First-principles data

cobalt (No. 194), zirconium solute on a cobalt site at an edge ⟨a⟩ dislocation on the basal plane, dislocation with 1/3⟨11-20⟩ Burgers vector on the (0001) slip plane, line parallel to ⟨1-100⟩, supercell length 8.7 Å per defect along the line / RPBE / distance between Zr and its closest neighboring atom at the core 2.58 angstrom / Löwdin charge on Zr at the dislocation core -0.21 e / Hirshfeld μ(Zr), core site 0.45 Bohr magnetons / distance of the lowest-energy site from the dislocation core centre 2.2 angstrom / ΔV/V (Voronoi) of its most favorable site in the clean core 5.4 %
additional zirconium atom in the amorphous Si3N4 matrix, total cell charge +1, mean over cells of the lowest-energy site / DFT (r2SCAN) (remark: this method missed its lab check; a learned potential made the glass; the guest binds to a flaw of the glass in some cells; an electronic state is unsure) / first-neighbour distance of the Zr atom 2.13 angstrom